First-principles data

formula  system  theory  remark  thermochemical threshold energy at 0 K [eV]
gas-phase reaction e + TeO(OH)2 → OH⁺ + TeO(OH) + 2e  -  CCSD(T)//ωB97X-D3(BJ)  not checked against measurements  16.20
electron-impact ion-pair formation from gas-phase WO2(NH2) yielding WO2⁺ and NH2⁻  -  PBE0-D3(BJ)//ωB97X-D3(BJ)  not checked against measurements  12.83
the gas-phase dissociative ionization e⁻ + BOBr → BBr⁺ + O + 2 e⁻  -  PBE0-D3(BJ)//ωB97X-D3(BJ)  not checked against measurements  17.79
the gas-phase ion-pair formation e⁻ + Si(nBu)Cl2 → Si(nBu)Cl⁺ + Cl⁻ + e⁻  -  PBE0-D3(BJ)//ωB97X-D3(BJ)  not checked against measurements  7.69
the gas-phase ion-pair formation e⁻ + SiCpCl → SiCp⁺ + Cl⁻ + e⁻  -  B2GP-PLYP-D3(BJ)//ωB97X-D3(BJ)  not checked against measurements  5.93
gas-phase dissociative ionization e⁻ + AlCl2(OMe) → AlCl2⁺ + OCH3 + 2 e⁻  -  ωB97M-V//ωB97X-D3(BJ)  not checked against measurements  12.58
gas-phase dissociative electron attachment e⁻ + ZnEt2(AsH3) → ZnEt(AsH3)⁻ (as loosely held pieces) + C2H5  -  ωB97M-V//ωB97X-D3(BJ)  not checked against measurements  1.98
gas-phase ion-pair formation e⁻ + W(OMe)3 → W(OMe)2⁺ + OCH3⁻ + e⁻  -  B2GP-PLYP-D3(BJ)//ωB97X-D3(BJ)  not checked against measurements  8.70
the gas-phase dissociative electron attachment e⁻ + HfCl2(NH2) → HfCl(NH2) + Cl⁻  -  PBE0-D3(BJ)//ωB97X-D3(BJ)  not checked against measurements; the spin-orbit correction may lower a closed shell slightly too much  1.78
dissociative electron attachment to gas-phase Se(SiH3) giving SiH3⁻ and Se  -  CCSD(T)//ωB97X-D3(BJ)  not checked against measurements  1.71
reaction PH(SiH3)(g) + e⁻ → P(SiH3)⁺(g, rearranged) + H⁻(g) + e⁻  -  ωB97M-V//ωB97X-D3(BJ)  not checked against measurements  10.40
gas-phase dissociative ionization e⁻ + HfCl2(OMe)2 → HfCl(OMe)2⁺ + Cl + 2 e⁻  -  r²SCAN-D4//ωB97X-D3(BJ)  not checked against measurements  11.85
O⁺ fragment ion production via e⁻ + MoOCl → MoCl + O⁺ + 2e⁻ in the gas phase  -  ωB97M-V//ωB97X-D3(BJ)  not checked against measurements  19.84
gas-phase reaction e + MoH6 → MoH5⁺ + H + 2e with rearrangement of the fragment ion  -  ωB97M-V//ωB97X-D3(BJ)  not checked against measurements  9.91
In⁻ + O channel of DEA to gaseous InO  -  B2GP-PLYP-D3(BJ)//ωB97X-D3(BJ)  not checked against measurements; an atom's spin-orbit lowering may be too small  3.06
dissociative electron capture by gaseous Si2HCl5 to give SiHCl2SiCl2 + Cl⁻  parent molecule: pentachlorodisilane  r²SCAN-D4//ωB97X-D3(BJ)  not checked against measurements  0.90